Computed values

Q: What does DFT-HSE06 give for the Al-vacancy pair (Al_Si–V_O) in orthorhombic disilicon dinitride oxide in Cmc2₁ (charge 0, spin 1/2, about C1 symmetry, nucleus: N with 2 Si at 1.69 to 1.70 Å and 1 Al at 1.80 Å, 3.88 Å from the atom with the most spin) (remark: this charge is never the stable one)?
A: The ¹⁴N HFC principal value Aii (lowest in magnitude) is 7.62 MHz, the ¹⁴N principal hyperfine coupling constant (middle by magnitude) is 7.69 MHz, the largest-magnitude principal value of the ¹⁴N hyperfine tensor is 11.9 MHz and the core-polarization contribution to the ¹⁴N isotropic hyperfine coupling constant is -1.16 MHz.

Task: estimate the DFT-PBEsol result for the band of the Si-H stretch of SiH bonded to four Si (one mode per cell) at the reacting site after the step SnH4(g) → SnH3* + H* (at an adatom and the nearest rest atom (bare Si and bare Si)) on clean Si(111)-2×2 with adatoms (1.5 nm² per periodic cell) (remark: the product may have lower forms).
Answer: mean length of the bonds involved in the stretch 1.513 Å

Task: estimate the ωB97X-D3(BJ) result for gaseous W(CO)4(CNMe)⁻ (doublet, anion of: tetracarbonyl(methyl isocyanide)tungsten).
Answer: shortest distance from the central tungsten atom to a ligand carbon atom 1.947 Å, longest W(center)–C(ligand) distance 2.055 Å, minimum bond angle θ(C–W–C) 89 ° and max. bond angle C-W-C 176 °

Task: estimate the DFT-PBEsol result for Hf₀.₅Zr₀.₅O₂:Ni (9.38 cat%) in the monoclinic P21/c phase with compensating V_O on 4.69% of sites (no applied stress, one SQS realization with cell contents Zr₁₅Hf₁₄Ni₃O₆₁) (remark: the gap is narrow, which makes responses unsure).
Answer: tr(ε^S)/3 (static, relative) 18.8, smallest principal component of the clamped static dielectric tensor 16.1, middle principal static relative permittivity at fixed strain 19.6 and maximum principal static dielectric constant, strain-clamped 20.6

Q: What does r2SCAN-D4//PBE0-D3(BJ) give for the gas-phase reaction Zr(MeCp)(OtBu)3 → Zr(MeCp)(OH)(OtBu)2 + Me2C=CH2 (remark: not checked against measurements)?
A: The Δ‡H at 298 K (one step) is 222.6 kJ/mol.

Task: estimate the DD-PBE0 result for the H₂ interstitial in amorphous InGaZnO₄ with a low mass density of 5.53 g cm⁻³ (relative to H₂ in the gas phase, for EF at the conduction band minimum) (remark: a learned potential made the glass; not checked against measurements).
Answer: SD of ΔEf over void-adjacent sites (q = 0, no H₂ dissociation) 0.05 eV

Q: What does DD-PBE0 on HSE06 geometries give for the Mg-N pair (Mg_Si–N_O) in quartz (silica) in P3₂21 (charge +1, spin 1, about C1 symmetry, nucleus: O with 2 Si at 1.60 to 1.64 Å, 2.82 Å from the atom with the most spin)?
A: The a_iso(¹⁷O) is -3.27 MHz, the axial component of the ¹⁷O hyperfine tensor, (A∥ − A_iso)/2 is -0.76 MHz, the CQ(¹⁷O) is -6.30 MHz and the spin density integrated over the atom's Voronoi cell is 0.007 electrons.

Q: What does LAK on r2SCAN geometries give for an O atom (bonded to 4 In; 3.76 Å from the defect) at interstitial H (charge -1; as H on metal; nearest metals In at 1.7 Å, Ga at 2.3 Å, In at 3.0 Å, Ga at 3.2 Å and Ga at 3.2 Å) in amorphous In-Ga oxide (In:Ga = 3:1) (remark: such values missed their lab check; a learned potential made the glass; the structure isn't a minimum in HSE06; usually not the lowest form at this charge; includes a lasting rearrangement of the glass)?
A: The NQCC C_Q for ¹⁷O is -1.50 MHz.